## tetragonal C3Sn5 in #121
DFT (r2SCAN) results
density: 6.524 g/cm³
mean distance to the nearest neighbour: 2.292 Å
lattice constant a: 5.480 Å
lattice constant c: 10.67 Å
mean distance from the Sn site to its first shell of neighbours: 2.367 Å

## Ta2V3Nb in R-3m
DFT (r2SCAN) results
density: 10.65 g/cm³
mean distance to the nearest neighbour: 2.701 Å
lattice constant a: 5.126 Å
lattice constant c: 12.49 Å
mean distance from the Nb site to its 6 nearest neighbours: 2.554 Å

## BeHg2Se2Te in Imm2
DFT (PBEsol) results
density: 7.410 g/cm³
mean distance to the nearest neighbour: 2.400 Å
lattice constant a: 4.183 Å
lattice constant b: 12.34 Å
lattice constant c: 6.039 Å
mean distance from the Be site to its 4 nearest neighbours: 2.341 Å

## cubic Ni2Ti in #227, -0.8% uniaxial strain along [001]
DFT (r2SCAN) results
density: 7.501 g/cm³
mean distance to the nearest neighbour: 2.475 Å
shortest distance from Ni to its first shell of neighbours: 2.343 Å
longest distance from Ni to its first shell of neighbours: 2.356 Å
mean transverse strain: 0.257 %

## cubic ordered Sn0.5Ge2.5N4 in #216, +1.6% biaxial strain in the (001) plane
DFT (r2SCAN) results
density: 6.619 g/cm³
mean distance to the nearest neighbour: 1.961 Å
shortest distance from Sn to its first shell of neighbours: 2.030 Å
longest distance from Sn to its first shell of neighbours: 2.030 Å
strain normal to the (001) plane: -1.557 %

## monoclinic SiO2 (silica) in #5
DFT (r2SCAN) results
density: 2.199 g/cm³
mean distance to the nearest neighbour: 1.611 Å
lattice constant a: 5.070 Å
lattice constant b: 8.629 Å
lattice constant c: 8.302 Å
β of the conventional cell: 92.07 °
experiment: SiO2 (α-tridymite): density = 2.27 g/cm³ (298 K)

## CdCuVO4 in Cm
DFT (r2SCAN) results
density: 6.019 g/cm³
mean distance to the nearest neighbour: 1.888 Å
lattice constant a: 11.45 Å
lattice constant b: 2.948 Å
lattice constant c: 5.319 Å
β of the conventional cell: 116.7 °

## ScYN2 in Pmmn
DFT (r2SCAN) results
density: 5.153 g/cm³
mean distance to the nearest neighbour: 2.300 Å
lattice constant a: 3.313 Å
lattice constant b: 4.732 Å
lattice constant c: 6.655 Å
mean distance from the Y site to its 6 nearest neighbours: 2.396 Å

## tetragonal Ta2V in #139
DFT (r2SCAN) results
density: 13.84 g/cm³
mean distance to the nearest neighbour: 2.733 Å
lattice constant a: 3.190 Å
lattice constant c: 9.735 Å
mean distance from the Ta site to its 14 nearest neighbours: 2.971 Å

## monoclinic As2CdP2PbSr4 in #6
DFT (r2SCAN) results
density: 4.826 g/cm³
mean distance to the nearest neighbour: 2.778 Å
lattice constant a: 7.896 Å
lattice constant b: 4.366 Å
lattice constant c: 9.365 Å
β of the conventional cell: 110.0 °

## monoclinic Cd2Mg2SeTe5Zn2 in #5
DFT (r2SCAN) results
density: 4.967 g/cm³
mean distance to the nearest neighbour: 2.667 Å
lattice constant a: 6.286 Å
lattice constant b: 18.98 Å
lattice constant c: 6.284 Å
β of the conventional cell: 90.14 °

## hexagonal CsLiS in #187
DFT (PBEsol) results
density: 3.585 g/cm³
mean distance to the nearest neighbour: 2.807 Å
lattice constant a: 4.220 Å
lattice constant c: 5.162 Å
mean distance from the S site to its 3 nearest neighbours: 2.436 Å

## triclinic Br3Cl3RbScZn in #1
hybrid DFT (HSE06) results
density: 3.088 g/cm³
mean distance to the nearest neighbour: 2.619 Å
lattice constant a: 6.667 Å
lattice constant b: 6.651 Å
lattice constant c: 7.548 Å
mean distance from Br to its 2 nearest neighbours: 2.638 Å

## orthorhombic Mg2SnO4 (magnesium orthostannate) in #55
DFT (r2SCAN) results
density: 4.952 g/cm³
mean distance to the nearest neighbour: 2.029 Å
lattice constant a: 5.140 Å
lattice constant b: 9.836 Å
lattice constant c: 3.068 Å
shortest distance from Sn to another atom: 2.069 Å
experiment: Mg2SnO4 (Fd-3m): density = 4.74 g/cm³

## cubic AgBr6Cs2P in #225
hybrid DFT (HSE06) results
density: 4.539 g/cm³
mean distance to the nearest neighbour: 2.861 Å
lattice constant a: 10.90 Å
mean distance from the P site to its 6 nearest neighbours: 2.576 Å

## trigonal CsF6HfK in #149
DFT (r2SCAN) results
density: 3.718 g/cm³
mean distance to the nearest neighbour: 2.191 Å
lattice constant a: 6.430 Å

## TiZrMoSi6 in P2
DFT (r2SCAN) results
density: 5.108 g/cm³
mean distance to the nearest neighbour: 2.554 Å
lattice constant a: 4.768 Å
lattice constant b: 6.592 Å
lattice constant c: 4.783 Å
β of the conventional cell: 119.2 °

## tetragonal Ni2ScSi2 in #139
DFT (r2SCAN) results
density: 5.293 g/cm³
mean distance to the nearest neighbour: 2.390 Å
lattice constant a: 3.795 Å
lattice constant c: 9.523 Å
mean distance from the Ni site to its 4 nearest neighbours: 2.256 Å
experiment: a = 3.806, c = 9.579 Å (tetragonal)

## monoclinic Cl2MgO2Sn2 in #12
r2SCAN+rVV10 results
density: 4.413 g/cm³
mean distance to the nearest neighbour: 2.213 Å
lattice constant a: 11.93 Å
lattice constant b: 3.547 Å
lattice constant c: 7.904 Å
β of the conventional cell: 124.8 °

## MnSnF6 in P-1
hybrid DFT (HSE06) results
remark: not the ground state
density: 3.698 g/cm³
mean distance to the nearest neighbour: 1.988 Å
lattice constant a: 5.624 Å
lattice constant c: 14.15 Å
mean distance from the Mn site to its 4 nearest neighbours: 2.115 Å
experiment: MnSnF6 (LiSbF6 type, R-3): density = 3.99 g/cm³ (from X-ray cell)

## tetragonal Ge2MgRu2 in #139
DFT (r2SCAN) results
density: 7.285 g/cm³
mean distance to the nearest neighbour: 2.562 Å
lattice constant a: 4.215 Å
lattice constant c: 9.537 Å
mean distance from the Mg site to its 18 nearest neighbours: 3.240 Å

## monoclinic BaO3P in #12
DFT (r2SCAN) results
density: 5.263 g/cm³
mean distance to the nearest neighbour: 1.881 Å
lattice constant a: 9.687 Å
lattice constant b: 5.987 Å
lattice constant c: 5.987 Å
β of the conventional cell: 128.2 °

## Fe2Sn3Si in I4mm
DFT (r2SCAN) results
density: 7.306 g/cm³
mean distance to the nearest neighbour: 2.622 Å
lattice constant a: 4.349 Å
lattice constant c: 11.92 Å
mean distance from Si to its 5 nearest neighbours: 2.573 Å
mean distance from Sn to its 5 nearest neighbours: 2.762 Å

## cubic Br3SbSr3 in #221
DFT (r2SCAN) results
density: 3.892 g/cm³
mean distance to the nearest neighbour: 3.217 Å
lattice constant a: 6.434 Å
mean distance from the Sb site to its 6 nearest neighbours: 3.217 Å

## hexagonal ScSe2Tl in #194
DFT (r2SCAN) results
density: 6.465 g/cm³
mean distance to the nearest neighbour: 2.871 Å
lattice constant a: 3.951 Å
lattice constant c: 15.47 Å
mean distance from the Sc site to its 6 nearest neighbours: 2.733 Å

## tetragonal Ba2S2Te2Ti in #139
DFT (r2SCAN) results
density: 5.132 g/cm³
mean distance to the nearest neighbour: 2.812 Å
lattice constant a: 4.892 Å
lattice constant c: 17.35 Å
mean distance from the Ti site to its 4 nearest neighbours: 2.446 Å

## rhombohedral F3S2SeY3 in #155
DFT (r2SCAN) results
density: 4.966 g/cm³
mean distance to the nearest neighbour: 2.494 Å
lattice constant a: 6.802 Å
lattice constant c: 11.68 Å
mean distance from Se to its 12 nearest neighbours: 2.993 Å
mean distance from S to its 12 nearest neighbours: 2.987 Å

## tetragonal ordered In0.5Ga0.5Te in #140
DFT (PBEsol) results
density: 6.426 g/cm³
mean distance to the nearest neighbour: 2.830 Å
lattice constant a: 8.241 Å
lattice constant c: 6.692 Å
mean distance from the Te site to its 2 nearest neighbours: 2.658 Å

## monoclinic Li3MgSc8 in #8
DFT (r2SCAN) results
density: 2.430 g/cm³
mean distance to the nearest neighbour: 3.058 Å
lattice constant a: 6.736 Å
lattice constant b: 10.29 Å
lattice constant c: 8.155 Å
β of the conventional cell: 101.9 °

## monoclinic Ga2Se2Te2Zn in #5
hybrid DFT (HSE06) results
density: 5.275 g/cm³
mean distance to the nearest neighbour: 2.502 Å
lattice constant a: 8.128 Å
lattice constant b: 11.35 Å
lattice constant c: 5.827 Å
β of the conventional cell: 133.6 °

## CdZn3SeTeS2 in Pmm2
DFT (r2SCAN) results
density: 5.037 g/cm³
mean distance to the nearest neighbour: 2.429 Å
lattice constant a: 4.054 Å
lattice constant b: 8.156 Å
lattice constant c: 5.775 Å
mean distance from the Cd site to its 4 nearest neighbours: 2.601 Å

## trigonal Cl6RbSbSr in #149
hybrid DFT (HSE06) results
density: 2.557 g/cm³
mean distance to the nearest neighbour: 2.771 Å
lattice constant a: 7.323 Å
lattice constant c: 7.096 Å
mean distance from the Sr site to its 6 nearest neighbours: 2.897 Å